{"formula": "tetragonal Zr2Ti2PdAu", "sg": "I-4m2", "xc": "rMS-RPBEl", "DOS near EF (about ±0.4 eV) [states/eV per atom]": 0.735, "E_mix (ref. Zr4PdAu and Ti4PdAu, both P4/mmm) [meV per atom]": 37.56}
{"formula": "(100) tetragonal BaZn2Bi2 surface", "sg": "I4/mmm", "case": "thickness t = 5.0 Å", "xc": "HSE06 hybrid DFT", "DOS near EF (about ±0.2 eV) [states/eV per atom]": 0.542}